{"compound": "AlGaIn2S6", "space_group": "Cm, #8", "method": "MACE-MPA-0+D3(BJ) (machine-learned potential)", "incompressibility [GPa]": 66}
{"compound": "CoFe2Mn", "space_group": "P4/mmm, #123", "method": "MACE-MPA-0 (machine-learned potential)", "incompressibility [GPa]": 120}
{"compound": "Fe2ReSi", "space_group": "Fm-3m, #225", "method": "SevenNet-0 (machine-learned potential)", "incompressibility [GPa]": 301}
{"compound": "CNNbTa", "space_group": "Pmm2, #25", "method": "DFT-PBEsol", "incompressibility [GPa]": 320}
{"compound": "B2 AgCd", "system": "in the MgAg lattice", "method": "DFT (LDA)", "incompressibility [GPa]": 133}
{"compound": "CrMnS2", "space_group": "P4/mmm, #123", "method": "SevenNet-l3i5 (machine-learned potential)", "incompressibility [GPa]": 76}
{"compound": "Ag2AsIPb", "space_group": "P3m1, #156", "method": "DFT-PBE", "incompressibility [GPa]": 31}
{"compound": "AlGa2N4Sc", "space_group": "Pm, #6", "method": "PET-OMAD-S (machine-learned potential)", "incompressibility [GPa]": 172}